Simulation summary

compound, symmetry, system, method, remark, substitutional energy [eV]
AlInMgTe4, "I-4, No. 82", "substitutional hafnium on the indium site, 1 in 5", r2SCAN meta-GGA, -, 0.48
BiSn5Mg6, "C2/m, No. 12", "substitutional zinc on the tin site (site 3 of 3), 1 in 10", r²SCAN+SOC, -, 0.12
Fe13Ge3, Pm-3m, "As substituting for Ge, 1 in 6", r2SCAN meta-GGA, -, 0.24
Y2MgCa, "P4mm, No. 99", "substitutional tungsten on the calcium site, 1 in 8", r²SCAN+SOC, doubtful: it includes the strain energy of another functional's geometry, 2.99